{"compound": "Hf2ON2", "space_group": "P1", "system": "interstitial Hf", "method": "r²SCAN with HSE06 band edges", "remark": "further charges may be stable", "trap level Et − Ev (4+/3+) [eV]": 1.66, "trap depth Ec − Et (4+/3+) [eV]": 1.49, "trap level Et − Ev (3+/2+) [eV]": 1.93, "trap depth Ec − Et (3+/2+) [eV]": 1.23, "trap level Et − Ev (2+/1+) [eV]": 2.62, "trap depth Ec − Et (2+/1+) [eV]": 0.53}